Calculated properties

| crystal | case | method | remark | Ge-Cl distance at the transition state (a bond that the reaction forms) [Å] | scissile Si–Cl bond length in the transition structure [Å] | scissile Si–Ge bond length in the transition structure [Å] |
|---|---|---|---|---|---|---|
| Si0.5Ge0.5(100)-(2×1), with one Cl on each dimer atom | etch step (*Ge)SiCl3 → *GeCl + SiCl2(g) (SiCl2 leaving; once the site has reacted with 2 HCl), at the Si that starts bonded to Cl at 2.03, Cl at 2.03, Cl at 2.04 and Ge at 2.43 Å, whose 2.03 Å bond breaks, whose 2.43 Å bond breaks, 1.22 nm² cell | r²SCAN+rVV10 | includes the strain of a crowded layer; one random arrangement of the alloy | 2.60 | 2.29 | 3.18 |